Simulation summary

Ba3 Hf1 Nb2 O9 (P$\bar{3}$m1, #164) by SevenNet-0 (machine-learned potential) → E$_{form}$ -3.0 eV atom⁻¹
Pt4 S1 Te9 Zr1 (Cm, #8) by DFT-HSE06 (remark: doubtful: it includes the strain energy of another functional's geometry) → E$_{form}$ -0.6 eV atom⁻¹